Simulation summary

When the etch step (*O)SiF3 + COF2(g) → *OCOF + SiF4(g) (COF2 breaking the last Si-O back bond; once the site has reacted with 2 HF) on SiO2(101) surface in the α-cristobalite phase with a silanol number of 4.9 OH/nm² (single silanols) (1.63 nm² slab model) is calculated with r2SCAN+rVV10, the Si-F distance at the transition state (a bond that the reaction forms) is 1.85 Å, the O-C distance at the transition state (a bond that the reaction forms) is 1.86 Å, the fluorine–carbon separation in the transition state for the bond that breaks is 1.63 Å, the silicon–oxygen separation in the transition state for the bond that breaks is 1.78 Å and the lower bound on the wavenumber of the unstable (imaginary) mode at the TS is 292 cm⁻¹.